We ran hybrid DFT (HSE06) on W2MoSi6 (space group C222) (+3% uniaxial strain along [100]) and found that its calculated minimum direct band gap is 0.963 eV.